First-principles data

When a (110) slab of CaMgGe (space group F-43m, No. 216) (19.2 Å film) is calculated with r2SCAN, the surface energy is 0.79 J/m2.
When CoAuSi2 (space group Pmn21, No. 31) is calculated with WC (remark: doubtful: the average over energy may be far from the value at the Fermi level itself, and can even change the other way), the density of states within about 0.4 eV of the Fermi level is 0.357 states/eV per atom.
When a sheet of As2Sb2SeTe5 (space group Pm) (2 layers) is calculated with PET-OMat-S+D3(BJ) (machine-learned potential), the cleavage energy is 0.43 J/m2.
When Ga substituting for Ge in CaHgGeSe3 (space group P-6) (1 in 6) is calculated with r2SCAN, the lattice constant a is 7.059 Å, the lattice constant c is 4.297 Å, the mean distance from the doped site to its 3 nearest neighbours is 2.306 Å and the change in volume per atom is -1.915 %.
When SnCuO2 (space group P4mm) is calculated with PBE+D3(BJ) (remark: doubtful), the lattice constant c is 4.060 Å and the mean spacing of the layers is 4.060 Å.
When In4Ga3P6As (space group Cm, No. 8) is calculated with r2SCAN, the lattice constant a is 17.73 Å, the lattice constant b is 4.052 Å and the lattice constant c is 9.945 Å.
We ran PBEsol on PtNiCu2 (space group Pmm2, No. 25) and found that its density of states within about 0.2 eV of the Fermi level is 0.987 states/eV per atom, its mean Fermi velocity is 2.759 10⁵ m/s, its shear modulus (Hill average) is 73.01 GPa, its Young's modulus (Hill average) is 196.1 GPa, its Poisson's ratio (Hill average) is 0.343 and its longitudinal speed of sound in a polycrystal is 4.843 km/s.
We ran PBE+D3(BJ) on a sheet of SnPtSe4 (space group C2/m) (2 layers) and found that its cleavage energy is 0.43 J/m2.
When a (10-11) slab of Bi-I (11.3 Å film) is calculated with PBEsol, the surface energy is 0.34 J/m2. Measurements on Bi (phase not stated) find a mean surface energy of 0.55 J/m² (523 K).
We ran PBE+D3 on a neutral Sb vacancy (site 6 of 6) in GaAl5Sb6 (space group Pm, No. 6) (24-atom cell, from the pure elements) (remark: doubtful: it includes the strain energy of another functional's geometry) and found that its formation energy is 3.27 eV.
We ran PBE on a (100) slab of SnSiO4 (space group I-4, No. 82) (7.9 Å film) and found that its electron affinity is 5.36 eV.
When a 2D sheet of BiSbSTe2 (space group R3m, No. 160) (1 layer) is calculated with LDA+SOC (remark: doubtful: it includes the strain energy of another functional's geometry), the formation energy is -0.17 eV/atom.
We ran rSCAN on a sheet of Zn3Si2GeS9 (remark: doubtful) and found that its work function is 6.93 eV.
We ran PET-OMAD-S (machine-learned potential) on IrCuAl4 (space group R-3m, No. 166) (remark: without LO-TO splitting) and found that its highest zone-center phonon frequency is 310 cm-1.
We ran PBEsol on a (100) slab of Zn2Sn2GeO8 (space group C2/m, No. 12) (10.4 Å film) and found that its electron affinity is 5.33 eV.
We ran PBEsol on a (010) slab of GaAl3N4 (space group Cm, No. 8) (7.8 Å film) and found that its surface energy is 2.29 J/m2.